lanthanum-doped TiO₂ anatase (2 La in place of titanium and 1 vacant oxygen site in 12 formula units), minimum-energy configuration among those examined, symmetry P1, at zero applied stress, ideal anatase axes ordered a ≤ b by PBEsol on r²SCAN+rVV10 geometries (remark: this method missed its lab check; the anatase cell is partly reconstructed) => optical permittivity along a 5.63, optical permittivity along b 5.74, optical permittivity along c 5.40
organosilicate glass (SiCOH) with one methyl group to each Si (modelled as Si22C22O33H66), one NH3 molecule, at one cell's bottleneck, centred 1.5 Å from the nearest atom of the undisturbed glass, closest contact H to H 2.00 Å by r²SCAN+rVV10 (remark: the glass is a bond-switching model; one of the path's saddles is unconfirmed, so the barrier may be too low) => length of the hop over the barrier 4.8 Å, largest net move of an atom of the glass in the hop over the barrier 2.0 Å, barrier of that single hop from its shallower side (at coarser settings) 0.01 eV, barrier of that single hop from its deeper side (at coarser settings) 0.63 eV